Computed values

| crystal | space group | case | theory | remark | result |
|---|---|---|---|---|---|
| tetragonal SnScMg2 | P4/mmm | under 6 GPa | HSE06 hybrid DFT | - | lowest zone-center optical phonon frequency (negative if imaginary) 162.9 cm^-1 |
| orthorhombic ordered Sn0.125Si0.875 | Amm2 | - | r2SCAN meta-GGA | - | lowest zone-center optical phonon frequency (negative if imaginary) 67.30 cm^-1; directionally averaged lattice thermal conductivity κL at 300 K 50.28 W/mK; κl,avg (300 K, no isotope scattering) 55.80 W/mK |
| luzonite (Cu3AsS4) | - | +1% [100] uniaxial strain | MACE-MPA-0 (machine-learned potential) | - | lowest zone-center optical phonon frequency (negative if imaginary) 77.51 cm^-1 |
| MgLa3O | Pm-3m | - | r2SCAN meta-GGA | - | lowest zone-center optical phonon frequency (negative if imaginary) 75.54 cm^-1 |
| BaCaAs2 | P-6m2 | - | optB88-vdW | - | lowest zone-center optical phonon frequency (negative if imaginary) 93.74 cm^-1 |
| rhombohedral Pb4SSe2Te | R3m | under 6 GPa | DFT (PBEsol) | - | lowest zone-center optical phonon frequency (negative if imaginary) 47.85 cm^-1 |
| rhombohedral Hg3MgSeTe3 | R3m | +0.8% isotropic strain within the (0001) plane | DFT (PBEsol) | - | lowest zone-center optical phonon frequency (negative if imaginary) 16.61 cm^-1 |
| In7P2As2Sb3 | R3m | +2.4% uniaxial strain along [0001] | r2SCAN meta-GGA | - | lowest zone-center optical phonon frequency (negative if imaginary) 22.99 cm^-1 |
| orthorhombic Sr2SnO4 (distrontium stannate) | Cmce | under 10 GPa | rigid-ion Morse (force field) | doubtful: the result may have an error that comes from the set-up or the analysis | lowest zone-center optical phonon frequency (negative if imaginary) 102.9 cm^-1 |
| Ag2CdGeSe2Te2 | C2 | - | SevenNet-0 (machine-learned potential) | - | lowest zone-center optical phonon frequency (negative if imaginary) 24.89 cm^-1 |
| tetragonal Al3CoPt2 | P4/mmm | +0.75% [110] uniaxial strain | r2SCAN meta-GGA | - | lowest zone-center optical phonon frequency (negative if imaginary) 51.29 cm^-1 |
| orthorhombic Ga2MgGeN4 | Pmm2 | - | DFT (PBEsol) | - | lowest zone-center optical phonon frequency (negative if imaginary) 137.9 cm^-1 |
| rhombohedral LaNa2AgI6 | R3 | at the lattice parameters of KNa2LaI6 | r2SCAN meta-GGA | - | lowest zone-center optical phonon frequency (negative if imaginary) 22.98 cm^-1; ⟨ε∞⟩ 3.449; n∞ (orientational average) 1.857; optical anisotropy Δn (ne − no) -0.127 |
| rhombohedral ordered CaGa0.5Al0.5 | R3m | at the lattice parameters of Ba2GaAl | r2SCAN+D3(BJ) | doubtful: differences from other cells or methods may come from unequal k-meshes, smearings or other settings | lowest zone-center optical phonon frequency (negative if imaginary) 73.79 cm^-1 |
| In4GaAs2Bi3 | R3m | - | r2SCAN meta-GGA | metallic, and in good metals electrons carry most of the heat; the lattice part leaves out scattering by electrons, so may be too high | lowest zone-center optical phonon frequency (negative if imaginary) 20.30 cm^-1; lattice thermal conductivity perpendicular to the c axis at 300 K 3.820 W/mK |
| trigonal Zn2HgCd3Te6 | P3m1 | - | PET-OMat-S (machine-learned potential) | - | lowest zone-center optical phonon frequency (negative if imaginary) 17.74 cm^-1 |
| tetragonal Ag4NiCo | P4/mmm | at the lattice parameters of CoNiCu4 | r2SCAN meta-GGA | - | lowest zone-center optical phonon frequency (negative if imaginary) 106.8 cm^-1 |
| A15 Cr3Ge | - | - | HSE06 hybrid DFT | - | lowest zone-center optical phonon frequency (negative if imaginary) 160.0 cm^-1 |
| rhombohedral Cd5S3SeTe | R3m | - | Stillinger-Weber (force field) | - | lowest zone-center optical phonon frequency (negative if imaginary) 41.53 cm^-1 |
| Ca2SnGeSe4 | P2/m | -0.75% biaxial strain in the (001) plane | DFT (PBEsol) | - | lowest zone-center optical phonon frequency (negative if imaginary) 42.80 cm^-1 |
| tetragonal AlNi5As | P4/mmm | - | DFT (PBEsol) | - | lowest zone-center optical phonon frequency (negative if imaginary) 154.4 cm^-1; phonon-limited basal-plane resistivity at 300 K 13.88 uOhm cm; ρc (phonon-limited, 300 K) 8.577 uOhm cm; λ 0.075; average distance an electron travels between collisions at 300 K 28.91 nm |
| rhombohedral PtKCsH2 | R3m | - | DFT (PBEsol) | - | lowest zone-center optical phonon frequency (negative if imaginary) 58.20 cm^-1; ⟨ε∞⟩ 3.471; n∞ (orientational average) 1.863; optical anisotropy Δn (ne − no) -0.095 |
| orthorhombic Ta2AlLuO8 | Cmmm | - | DFT (PBEsol) | - | lowest zone-center optical phonon frequency (negative if imaginary) 11.34 cm^-1; ⟨ε∞⟩ 4.854; n∞ (orientational average) 2.203 |
| cubic IrTaSi | F-43m | - | HSE06 hybrid DFT | - | lowest zone-center optical phonon frequency (negative if imaginary) 204.8 cm^-1 |